Simulation summary

crystal	system	method	distance between the closest pair of molecule N and sheet B atoms [Å]	distance between the closest pair of molecule O and sheet B atoms [Å]	N-O bond length in the molecule [Å]	maximum displacement d_max of any atom in the sheet [Å]	total m_spin [Bohr magnetons]
one NO molecule on free-standing monolayer h-BN with a four-atom hole (one N and its three neighbours) whose 6 rim atoms are replaced by O	in its physisorption well on the way in	r2SCAN+rVV10	3.38	3.37	1.158	0.07	1